First-principles data

We ran DFT-HSE06 on a Pt interstitial in α-quartz silica (charge -1, spin 1/2, about C1 symmetry, nucleus: Pt with 1 Si at 2.20 Å and 2 O at 2.34 to 2.35 Å, part of the defect and with the most spin) (remark: transition-metal guests' couplings missed their lab check; this charge is never the stable one; much of the isotropic part may be the PAW potential's error; the orbital term is left out, and may be large) and found that its average of the three principal values of the ¹⁹⁵Pt hyperfine tensor is 14714 MHz.

We ran DFT-HSE06 on a substitutional Pt atom paired with a C interstitial in diamond cubic silicon (charge +1, spin 1/2, about Cs symmetry, nucleus: Pt with 5 Si at 2.40 to 2.68 Å, part of the defect, 3.6 Å from the atom with the most spin) (remark: transition-metal guests' couplings missed their lab check) and found that its average of the three principal values of the ¹⁹⁵Pt hyperfine tensor is -7.74 MHz and its axial component (A_∥ − A_iso)/2 of the ¹⁹⁵Pt hyperfine tensor is 15.3 MHz.